DD-PBE0 + transition-state theory with r2SCAN prefactors predicts that H interstitial defect in amorphous InGaZnO₄ (mean over samples) (remark: a learned potential made the glass; the activation energy is too high, to judge by measurements) has a base-10 logarithm of the defect diffusivity in cm²/s at 100 °C, Fermi energy at the conduction band edge, with trapping at charge -1 of -19.7, a base-10 logarithm of the defect diffusivity in cm²/s at 200 °C, Fermi energy at the conduction band edge, with trapping at charge -1 of -15.8, a base-10 logarithm of the defect diffusivity in cm²/s at 300 °C, Fermi energy at the conduction band edge, with trapping at charge -1 of -13.3 and a base-10 logarithm of the defect diffusivity in cm²/s at 400 °C, Fermi energy at the conduction band edge, with trapping at charge -1 of -11.5.